compound	symmetry	case	theory	remark	ε(0)	measured
ordered Cd0.75Zn0.25S0.75Se0.25	R3m, #160	-	PBEsol	doubtful	10.1	-
4H-silicon carbide	-	+2% (11-20) biaxial strain	PBEsol	-	10.8	unstrained SiC (4H, P63mc): static permittivity 9.7 (300 K)
ordered Ge0.75Si0.25O2	P2, #3	uniaxial strain ∥ [100]: +1.5%	PBE	-	14.8	-
ordered Cd0.5Zn0.5Sc2O4	F-43m, #216	-	PBEsol	-	16.7	-
ordered Ge0.5Si2.5N4	R-3m, #166	(0001) biaxial strain, ε∥ = -3%, ε⊥ = 0	PBEsol	-	12.2	-
Sc2InAlO6	R3	-	PBEsol	-	16.2	-
Li3SrInTe4	P-43m	-	PBE	doubtful	10.3	-
AlInN2	Cm	+1.5% biaxial strain in the (001) plane	r2SCAN	-	10.5	-